Calculated properties

At the rev-vdW-DF2//r2SCAN+rVV10 level, the reaction PhCOOH → C7H5O2* + H* (by O-H scission, opening one of the surface's Si-O bonds; PhCOOH = benzoic acid) on a-SiO₂ with a surface OH coverage of 4.1 per nm² (1.45 nm² surface unit cell) (remark: r2SCAN+rVV10 missed its lab check on barriers; one patch of a glass that a learned potential made; the slab has a lower form) shows a transition-state energy relative to the adsorbed state of 1.21 eV and an ETS − E(separated reactants) of -0.15 eV. According to RPBE//r2SCAN+rVV10, the reaction GeH3* → GeH* + H2(g) (elimination from an adsorbed fragment; the group's H leaves with one of its own H atoms) at the two atoms of one dimer (Si-GeH3 and Si-H) on otherwise H-passivated Si(001)-2×1 surface (surface cell area 2.36 nm²) (remark: not checked against measurements; a higher saddle may lie on the way; the surface rearranged as it relaxed) has an activation energy Ea of 1.63 eV and a reverse reaction barrier relative to the adsorbed product state of 0.38 eV.